DFT results

tetragonal Ag2CdSiS4(100) surface [No. 121], 8.3 Å thick film; HSE06 hybrid DFT; electron affinity: 5.26 eV
delafossite CuInO2 [R-3m], Re substituting for In, 1 in 7; r2SCAN+rVV10 (remark: doubtful: the moment doesn't fit the electron count, so bands are partly filled on this k-mesh); calculated widest gap near the Fermi level: 0.543 eV; calculated gap between filled and empty levels: 0.000 eV